r²SCAN on r²SCAN+rVV10 geometries gives an S atom (in C2H5S; bonded to C, and to 2 Al of the surface) of reacted EtSH (split into C2H5S (on Al) and H (on N)) on clean AlN(10-10) slab (adsorbate coverage of 1.08 per nm²) (remark: other products may be lower) a net Bader charge of the sulfur atom in the ground state of -0.86 e, a Q_Bader of S (final state, incl. core-hole charge) of -0.50 e and a screening electrons gained by the adsorbate with the core hole (Bader count, which overstates charge transfer) of 0.24.

HSE06 on r²SCAN geometries predicts that an O atom (bonded to 3 In and 1 Zn at 2.09 to 2.26 Å) in amorphous In-Ga-Zn oxide (In:Ga:Zn = 2:1:3) (defect-free, quenched sample 2) (remark: such values missed their lab check; a learned potential made the glass) has a C_Q(¹⁷O) of 3.86 MHz.

transition-state theory on HSE06-D3(BJ)//r²SCAN+rVV10 gives bis(ethylcyclopentadienyl)ruthenium adsorbed on a-Al2O3 with an OH site density of 7.2 sites/nm² (1.11 nm² supercell) (remark: not checked against measurements; includes a surface proton's move; one patch of a glass that a learned potential made; the slab has a lower form) a molecular desorption activation energy from the local Arrhenius slope at 250 °C of 1.16 eV, a log10 of the rate constant for non-dissociative desorption in s⁻¹ at 150 °C of 3.9, a log10 of the rate constant for non-dissociative desorption in s⁻¹ at 250 °C of 6.6, a log10 of the rate constant for non-dissociative desorption in s⁻¹ at 350 °C of 8.4 and a log10 of the rate constant for non-dissociative desorption in s⁻¹ at 450 °C of 9.6.

r²SCAN predicts that an In atom (bonded to 5 O; 2.84 Å from the defect) at an O vacancy holding one H (charge -1; as H on metal; the missing O was bonded to 2 In and 2 Zn; nearest metals In at 1.3 Å, In at 1.7 Å, In at 2.8 Å, Zn at 3.8 Å and Ga at 3.8 Å) in amorphous phase of In-Ga-Zn-O with 3:1:2 cation stoichiometry (remark: not checked against measurements; a learned potential made the glass; metals trap two of the electrons, and in HSE06 such forms are almost never as stable as charge +1; without the cell's charged background, about 0.2 eV higher per unit of positive charge; with the core hole its sign may differ) has an initial-state In 1s core-level shift (CLS) from the mean In binding energy in the defect-free film of 0.01 eV and a change in the atom's initial-state In 1s binding energy on introducing the defect of 0.03 eV.